Simulation summary

| Formula | Symmetry | Case | Functional | Result |
|---|---|---|---|---|
| Mg2CdSnO4 | Pm | - | rev-vdW-DF2 | reciprocal of the direction-averaged inverse hole effective mass 0.554 m0; VRH shear modulus G 38.39 GPa; Hill Young's modulus E_H 102.0 GPa; isotropic Poisson ratio (VRH) 0.329; speed of sound (longitudinal, polycrystalline) 5.227 km s⁻¹ |
| SnGe₅Se₆ | Pm | (001) in-plane biaxial strain of -0.5% | PBEsol | computed energy gap 0.00 eV |